DFT results

crystal & symmetry & theory & optical dielectric constant (real part, 633 nm) & ε2 at 633 nm \\
\hline
tetragonal CoNiZn2 & P4/mmm & r2SCAN & -9.0 & 17 \\